(110) Mo₃WTa₂N₄ surface in #99, 6.4 Å film
functional: r²SCAN+SOC
electron work function: 3.61 eV

(100) HfCu₂S₂Se surface in #12, 9.2 Å film
functional: HSE12
theoretical lowest direct band-gap energy E_dir: 2.331 eV